First-principles data

Q: What does r2SCAN+rVV10 give for triclinic CrGe7As8Te20 in P1, #1?
A: The density is 6.24 g/cm³, the energy above competing phases is 46 meV/atom and the cohesive energy is 2.99 eV/atom.

Task: estimate the DFT-r2SCAN result for tetragonal NpNi4As2 in P42/mnm, #136.
Answer: density 10.41 g/cm³, energy above competing phases 14 meV/atom, cohesive energy 4.66 eV/atom and states at Fermi level 0.74 per eV per atom

Task: estimate the DFT-r2SCAN result for monoclinic ordered LiAlSe1.5S0.5 in C2, #5.
Answer: density 3.14 g/cm³ and cohesive energy 3.92 eV/atom

Q: What does DFT-r2SCAN give for Sc8Ti9InB36 in R-3m?
A: The density is 4.28 g/cm³, the energy above competing phases is 37 meV/atom, the cohesive energy is 6.47 eV/atom and the states at Fermi level is 0.22 per eV per atom.

Q: What does DFT-r2SCAN give for MgNiSnO4 in Imma?
A: The density is 5.52 g/cm³, the energy above competing phases is 19 meV/atom and the cohesive energy is 4.95 eV/atom.

Task: estimate the r2SCAN+rVV10 result for tetragonal ordered Mg0.5Hg0.5SiP2 in I-4, #82.
Answer: density 4.05 g/cm³ and cohesive energy 3.63 eV/atom

Q: What does DFT-r2SCAN give for LaCu3Al2 in Cmmm?
A: The density is 6.30 g/cm³, the energy above competing phases is -6 meV/atom, the cohesive energy is 4.20 eV/atom and the states at Fermi level is 0.42 per eV per atom.

Q: What does DFT-r2SCAN give for Nb6AlSn in Pm-3?
A: The density is 8.09 g/cm³, the energy above competing phases is 23 meV/atom, the cohesive energy is 5.88 eV/atom and the states at Fermi level is 1.30 per eV per atom.

Task: estimate the r2SCAN+rVV10 result for rhombohedral ZnAlAsSe in R3m, #160.
Answer: density 4.54 g/cm³, energy above competing phases 0 meV/atom and cohesive energy 3.51 eV/atom

Task: estimate the r2SCAN+rVV10 result for ScAsTe3 in P21/m.
Answer: density 5.55 g/cm³, energy above competing phases 18 meV/atom and cohesive energy 3.66 eV/atom

Q: What does DFT-r2SCAN give for Rb3Ge4 in P-4?
A: The density is 3.32 g/cm³, the energy above competing phases is 105 meV/atom, the cohesive energy is 2.67 eV/atom and the states at Fermi level is 0.13 per eV per atom.

Q: What does DFT-r2SCAN give for orthorhombic Cu12Ga3Ge in Pmm2, #25?
A: The density is 8.89 g/cm³, the energy above competing phases is 7 meV/atom, the cohesive energy is 3.77 eV/atom and the states at Fermi level is 0.29 per eV per atom.